Computed values

* NbGa₂Al (112) (space group I-4m2): DFT-r2SCAN surface energy 1.56 J/m2
* Cu₂Ti₂O₅ (010) (space group P-1): DFT-r2SCAN surface energy 0.37 J/m2
* Ba₃TiO₅ (100) (space group P4/ncc): DFT-r2SCAN surface energy 0.67 J/m2
* TlAgMg₃Te₅ (03-2) (space group P1): r²SCAN+rVV10 surface energy 0.43 J/m2